{"formula": "orthorhombic nickel monogermanide", "sg": "#62", "case": "sheared by +1.5% between the [010] and [100] axes", "xc": "r2SCAN meta-GGA", "average nearest-neighbour interatomic distance [Å]": 2.324, "shortest center-to-vertex distance in the Ge coordination polyhedron [Å]": 2.324, "longest Ge bond length in the first coordination shell [Å]": 2.487}